{"compound": "S3 Se5 Ta3 W1", "space_group": "Pm", "method": "PBE+D3(BJ)", "near-Fermi-level density of states (DOS, window half-width ≈ 0.4 eV) [states/eV per atom]": 0.503}